[LDA] rhombohedral Sc2YInO6 (space group R3): formation energy = -3.48 eV/atom
[r²SCAN] hcp Ag (space group P63/mmc), (0001) surface, 7.1 Å film: surface energy σ = 0.88 J m⁻² [lab value: Ag (Fm-3m): mean surface energy = 1.14 J/m² (crystal-vapour)]
[WC] Ga2AlP3 (space group Imm2), S substituting for P (next to 1 Al and 3 Ga), 16.7% S: calculated largest E_g near the Fermi energy = 1.477 eV, calculated gap between the highest occupied and lowest unoccupied levels = 0.000 eV
[GGA-PBEsol] Cu3Sn, thin (0001)-oriented layer, ca. 9 Å thick, outermost tin exchanged for gallium (remark: doubtful): D(E) averaged from about 0.2 eV below to about 0.2 eV above E_F = 0.459 states/eV per atom
[GGA-PBEsol] monoclinic La3YO6 (space group Pm): a-axis lattice constant = 5.966 Å, b lattice parameter = 3.852 Å, length of lattice vector c = 6.653 Å, conventional unit cell angle β = 90.17 degrees
[r²SCAN] ScPtBi (space group F-43m): maximum zone-centre phonon frequency ω_max of the modelled cell = 226.7 cm-1
[r²SCAN] monoclinic HfTi7Si8 (space group Pm), neutral Si vacancy defect (site 1 of 8), cell size N_atoms = 32: mean outward relaxation of the nearest neighbours around the defect = -0.024 Å, maximum atomic displacement in the host lattice = 0.118 Å
[GGA-PBEsol] monoclinic La2AlGaO6 (space group C2/m): cell volume per atom = 11.2 Å³ per atom
[GGA-PBEsol] MoW3S4Se4, sheet: avg. NN distance r_NN = 2.439 Å, separation of the outermost nuclei along the surface normal = 3.239 Å, a-axis lattice constant = 6.416 Å, avg. distance from W to its 6 NNs = 2.461 Å, avg. distance from Mo to its 6 NNs = 2.460 Å
[rev-vdW-DF2] Mo4S2SeTe5 (space group Pm), neutral Te vacancy (site 4 of 5), 24-atom cell: mean outward relaxation of the nearest neighbours around the defect = -0.033 Å, maximum atomic displacement in the host lattice = 0.127 Å
[B3LYP] tetragonal Sr2ZrTiO6(100) surface (space group I4/m), 5.6 Å thick film: ionisation energy = 6.52 eV
[GGA-PBE] rhombohedral TlInGeCl3I3 (space group R3m) (remark: doubtful: the gap is so narrow that the bands may be inverted): reciprocal of the direction-averaged inverse hole effective mass = 1.063 m_e
[GGA-PBE] monoclinic Lu2TaNbO8 (space group P2) (remark: doubtful: it includes the strain energy of another functional's geometry): formation energy = -3.15 eV/atom
[PBE0] wurtzite ZnS: calculated largest E_g near the Fermi energy = 4.145 eV, calculated gap between the highest occupied and lowest unoccupied levels = 4.145 eV [lab value: band gap = 3.91 eV (2H, 2 K, gap at Gamma)]
[GGA-PBEsol] Cd2Hg2SeTe3 (space group P3m1), I substituting for Se, 1 in 4: a-axis lattice constant = 4.584 Å, length of lattice vector c = 14.81 Å, ⟨d⟩ from the doped site to its 4 NNs = 3.099 Å, change in average atomic volume = 2.673 %
[GGA-PBEsol] β-NaFeO2-type ZnGeN2(100) surface, 5.4 Å thick film: avg. NN distance r_NN = 1.802 Å, geometric slab thickness excluding atomic radii = 3.864 Å, minimum interatomic distance = 1.763 Å